| crystal | case | method | remark | result |
|---|---|---|---|---|
| regular Hf-O bond near the interface of HfO₂ on GaAs(110) | 1.8 Å into the amorphous HfO2 from interface 1, the upper (110) face of GaAs against HfO2, total charge 0, reaction: Hf-O + H2 → Hf-H + H-O | HISS | one path at one site in one model; the products have a lower arrangement; not checked against measurements | reverse reaction barrier 0.41 eV |
| (2×1)-reconstructed Ge(100) surface with each dimer atom capped by a single H | etch step (*Ge)2Ge(OH)2 + H2O(g) + NH3(g) → (*Ge)Ge(OH)3 + *GeH + NH3(g) (H2O breaking the Ge-Ge back bond, with NH3 as the proton's relay; once the site has reacted with 1 H2O), 1.28 nm² cell | rev-vdW-DF2//r2SCAN+rVV10 | r2SCAN+rVV10 missed its lab check on barriers; a barrierless path may exist; a higher saddle may lie on the way; the saddle covers only a later part of the step; the saddle covers only part of the step | E(TS) − E(adsorbed products) 0.84 eV |